{"compound": "the aqueous cleavage of the Zr-N bond of Zr(OH)3-NHZr(OH)3 (a cluster model of the oxidised surface of a nitride of Zr) by OH⁻", "system": "3 further explicit waters, etchant at 1 mol/L, hydrolysis", "method": "LC-ωPBE-D3(BJ)/SMD//B3LYP-D4", "remark": "this method missed its lab check; no saddle was found, so a constrained structure stands in for it; includes the metal's uptake of water; the metal may hold too few waters; forms with a further bridge, which can be much lower, were left out", "Gibbs energy of activation Δ‡G from separated reactants (zirconium–nitrogen bond cleavage, T = 25 °C) [kJ mol⁻¹]": -106.3}
{"compound": "P42/nmc-phase ZrO2 whose cation sites are 6.25% Sc and whose O sites are 1.56% vacant, the vacancies compensating the dopant", "system": "+3% biaxial strain relative to the polar phase's (111) plane, lowest-energy orientation for this phase, one Zr30Sc2O63 SQS cell", "method": "DFT (LDA)", "remark": "not checked against measurements; the tetragonal cell is distorted, and is tetragonal only on average", "average high-frequency dielectric constant ε∞": 5.40}
{"compound": "the gas-phase reaction Al(CH3CH(CH3)O)(N(CH3)2)2 → Al(CH3CH(CH3)O)(N(CH3)2) + N(CH3)2", "method": "CCSD(T)//PBE0-D3(BJ)", "remark": "not checked against measurements", "reaction enthalpy at 298 K [kJ mol⁻¹]": 384.5}
{"compound": "H3O⁺-mediated Ta–O bond hydrolysis in TaO(OH)2–OTaO(OH)2 (Ta2O5 cluster model) in aqueous solution", "system": "explicit solvation by 2 extra waters, 1 molar etchant, hydrolytic mechanism", "method": "ωB97M-V/SMD//B3LYP-D4", "remark": "this method missed its lab check; the change with temperature is unreliable; the metal has fewer neighbors than in many solids, so may react far more easily than its film; the metal may hold too few waters; ωB97M-V's barriers on metals are below measured ones; forms with a further bridge, which can be much lower, were left out", "Gibbs free energy of activation ΔG‡ at 80 °C for the greatest climb from the reactants or any previously reached minimum [kJ mol⁻¹]": 69.8, "per-bond log10 TST rate (rate in s⁻¹) for 1 M etchant at T = 80 °C": 2.5, "Gibbs free energy of activation ΔG‡ at 160 °C for the greatest climb from the reactants or any previously reached minimum [kJ mol⁻¹]": 71.8, "per-bond log10 TST rate (rate in s⁻¹) for 1 M etchant at T = 160 °C": 4.3}
{"compound": "monoclinic HfO2", "space_group": "P21/c", "system": "interstitial B, net spin 1 μB at charge 0 and 0 μB at charge -1", "method": "HSE06 + one-dimensional multiphonon theory", "remark": "one charge is never the lowest (negative U); one vibration describes it poorly; near or past the s-wave limit, so it only shows fast capture; such values missed their lab check badly, and real capture can be far faster", "electron capture cross-section σn at 300 K via direct multiphonon emission, defect charge q = 0 before capture [cm²]": 1.6e-13, "electron capture cross-section σn at 150 K via direct multiphonon emission, defect charge q = 0 before capture [cm²]": 2.1e-13, "electron capture cross-section σn at 450 K via direct multiphonon emission, defect charge q = 0 before capture [cm²]": 1.3e-13, "direct multiphonon electron capture coefficient at 300 K for the defect in charge state 0 [cm³/s]": 1.5e-06, "thermal activation energy of σn near 300 K, electron capture at q = 0 [eV]": -0.01}
{"compound": "gas-phase insertion reaction of SiF2 with BCl3 giving BCl2SiClF2", "method": "CCSD(T)//ωB97X-D3(BJ)", "remark": "the same calculation in ωB97M-V missed its lab check on activation energies", "298 K activation enthalpy for the singlet channel measured from the separated-reactant asymptote [kJ mol⁻¹]": 20.6}
{"compound": "monoclinic zirconia", "system": "Al on the Zr site, Δμi = 0 for all elements, relative to the elemental phases", "method": "rev-vdW-DF2 with HSE06 band edges", "remark": "not checked against measurements", "energy of defect formation with the Fermi level at the gap centre [eV]": 3.33, "most stable charge state with the Fermi level at midgap [e]": -1}
{"compound": "initially bare Cu(100), after adsorbing 1.0 H per nm²", "system": "reaction H(g) → H(surface), 1.01 nm² cell", "method": "rev-vdW-DF2//r2SCAN+rVV10", "remark": "r2SCAN+rVV10 missed its lab check", "mean energy change of the reaction on going from zero to this coverage [eV]": -2.53}
{"compound": "parallel-stacked bilayer MoS2 along the AbA BcB → AbA CaC sliding path", "system": "under +1% biaxial strain, stacking listed bottom to top, anions in uppercase", "method": "optB86b-vdW", "remark": "the same calculation in r2SCAN+rVV10 missed its lab check; sensitive to the choice of valence shells", "width of a shear domain wall in the Frenkel–Kontorova model [nm]": 3.78}
{"compound": "gaseous Ir(SiH3)(CO)", "system": "name: carbonyl(silyl)iridium", "method": "ωB97M-V without VV10//ωB97X-D3(BJ)", "remark": "not checked against measurements", "mean electronic polarisability at zero frequency [Å^3]": 12.6}
{"compound": "Mg–Pb pair (neutral atoms, isolated)", "system": "lowest-energy state found, separate α and β spatial orbitals", "method": "scalar-relativistic Hartree-Fock", "remark": "unlike r2SCAN's", "number of spin-up minus spin-down electrons with the atoms 0.25 Å apart": 2, "number of spin-up minus spin-down electrons with the atoms 0.9 Å apart": 2}
{"compound": "cobalt disilicide", "space_group": "Fm-3m, no. 225", "system": "Cu on the Co site", "method": "DFT-PBEsol", "remark": "not checked against measurements", "defect formation energy relative to the lowest-energy Cu site at the Co-rich limit where a native defect becomes spontaneous [eV]": 0.00, "defect formation energy relative to the lowest-energy Cu site at the Si-rich limit where a native defect becomes spontaneous [eV]": 0.00, "formation energy above that of the most favorable Cu site, for chemical potentials at the middle of their allowed range [eV]": 0.00}
{"compound": "amorphous Ta2O5", "system": "reaction Ta-O + HF → Ta-F + H-O of one molecule with one Ta-O bond, mean over 3 typical bonds", "method": "PBE0-D3(BJ) on r2SCAN+rVV10 geometries", "remark": "the same calculation in r2SCAN+rVV10 missed its lab check on reaction energies; a learned potential made the glass; the search is unsure in glasses with a metal; many such bonds gave no path; at some sites the attacked bond doesn't fully break", "energy of the product minus that of the free molecule plus the empty glass [eV]": 0.55}
{"compound": "gaseous GaHEt2", "system": "name: diethylhydridogallium", "method": "ωB97M-V without VV10//ωB97X-D3(BJ)", "remark": "not checked against measurements", "mean electronic polarisability at zero frequency [Å^3]": 12.2}
{"compound": "gas-phase dissociation SiH2(iPr) → SiH2 + iPr", "method": "PBE0-D3(BJ)//ωB97X-D3(BJ)", "remark": "not checked against measurements", "0 K bond dissociation energy [eV]": 2.54}
{"compound": "reaction Ru(Me-amd)2(CO)2* → Ru(Me-amd)(CO)2* + Me-amd* on Ru(0001)", "system": "Me-amd: N,N'-dimethylacetamidinate", "method": "r2SCAN+rVV10//rev-vdW-DF2", "remark": "the same calculation in rev-vdW-DF2 missed its lab check; DFT didn't follow the whole path", "energy barrier for the surface reaction from the adsorbed initial state [eV]": 0.18, "apparent activation energy relative to the gas-phase reactant [eV]": -4.12}
{"compound": "amorphous Ga2O3", "system": "Ga atom (bonded to 4 O; 3.81 Å from the defect) at an O vacancy holding one H (charge +1; as H on metal; the missing O was bonded to 3 Ga; nearest metals Ga at 1.7 Å, Ga at 1.8 Å, Ga at 2.4 Å, Ga at 3.0 Å and Ga at 3.1 Å)", "method": "DFT (r2SCAN)", "remark": "such values missed their lab check; a learned potential made the glass; includes a lasting rearrangement of the glass", "C_Q (e²qQ/h) of ⁷¹Ga [MHz]": -11.9, "asymmetry parameter of the nuclear quadrupole interaction": 0.38}
{"compound": "the aqueous equilibrium [Ru(H2O)6]³⁺ + C7H6N2 ⇌ [Ru(C7H6N2)(H2O)5]³⁺ + H2O", "system": "ligand, in any protonation state: benzimidazole", "method": "ωB97M-V/C-PCM//B3LYP-D4 with no outer waters", "remark": "the same calculation in ωB97M-V/SMD missed its lab check", "common logarithm of the equilibrium binding constant at 25 °C": 14.7}
{"compound": "Σ21 (4-21)[11-2] symmetric tilt grain boundary in rock-salt TiN", "method": "DFT-PBEsol", "remark": "not checked against measurements", "grain boundary energy [J m-2]": 2.569}
{"compound": "wurtzite zinc oxide", "space_group": "P63mc, no. 186", "system": "Mg on the Zn site adjacent to a Zn vacancy, charge 0, spin 1, about C1 symmetry, nucleus: O with 3 Zn at 2.00 to 2.01 Å, 3.66 Å from the atom with the most spin", "method": "hybrid DFT (HSE06)", "¹⁷O A-tensor eigenvalue of smallest magnitude [MHz]": 34.8, "oxygen-17 hyperfine interaction tensor eigenvalue with the middle absolute value [MHz]": 35.0, "largest-magnitude principal value of the ¹⁷O hyperfine tensor [MHz]": -152, "core spin-polarisation contribution to A_iso(¹⁷O) [MHz]": 53.7}
{"compound": "Si adatom on Ni/Si-terminated fluorite NiSi2(331)", "system": "without reconstruction, thermodynamically most stable termination", "method": "PBEsol + transition-state theory with r2SCAN vibrations", "remark": "the same calculation in r2SCAN missed its lab check on pure metals' adatoms; which defect holds an off-stoichiometry is unsure; this ideal face wouldn't be stable in equilibrium", "log10 of the surface mass-transport diffusivity δD (cm³/s) at 100 °C across [-110], stoichiometric crystal": -22.1, "log10 of the surface mass-transport diffusivity δD (cm³/s) at 300 °C across [-110], stoichiometric crystal": -17.7, "log10 of the surface mass-transport diffusivity δD (cm³/s) at 400 °C across [-110], stoichiometric crystal": -16.5}
{"compound": "Li adatom on free-standing graphene with a divacancy having 4 edge C atoms substituted by O", "method": "r2SCAN+rVV10", "remark": "this method missed its lab check", "Eb at the lowest-energy site, relative to the free atom (positive = bound) [eV]": 2.82, "lowest-energy-site energy with respect to bulk lithium [eV]": -1.20, "ΔE_min (ref. adatom on pristine sheet) [eV]": -1.44}
{"compound": "(111) face of silicon with every top atom singly terminated by hydrogen and a subsequent HCl loading of 1.7 nm⁻²", "system": "recoil ejection of SiH2 from the surface, 1.15 nm² cell, 0 K, initial velocity along the outward normal given to the whole SiH2 unit, which is anchored by 2 Si-Si bonds and whose Si sits 0.93 Å below the top atom", "method": "RPBE on r2SCAN geometries", "remark": "the same calculation in r2SCAN missed its lab check on differences between elements' cohesive energies", "neutral SiH2 removal energy at frozen geometry [eV]": 4.34}
{"compound": "the aqueous equilibrium [SnCl4(H2O)2] + Cl⁻ ⇌ [SnCl5(H2O)]⁻ + H2O", "method": "r2SCAN-D4/SMD//B3LYP-D4 with 12 explicit outer waters", "remark": "the same calculation in ωB97M-V/SMD missed its lab check; the method's mean absolute error on like measurements is 1.9 log units", "common logarithm of the equilibrium binding constant at 25 °C": -5.1}